{"formula": "orthorhombic Y₂FeRh₄B₄", "sg": "Fmmm, No. 69", "xc": "r²SCAN", "modulus of rigidity [GPa]": 108, "Young's modulus E [GPa]": 274, "Poisson ratio": 0.27, "mass density [g/cm³]": 8.04, "K [GPa]": 196, "Ranganathan–Ostoja-Starzewski anisotropy index": 0.20}
{"formula": "hexagonal CaGdPd₄In₂", "sg": "P6̄m2, No. 187", "xc": "r²SCAN", "EFG Vzz (Ca) [×10²¹ V/m²]": -2.09, "EFG asymmetry parameter η at the Ca site": 0.00, "Ca NQCC (absolute value) [MHz]": 2.07, "highest pure quadrupole resonance frequency of calcium [MHz]": 0.443, "EFG Vzz (Gd) [×10²¹ V/m²]": -9.09, "EFG asymmetry parameter η at the Gd site": 0.02}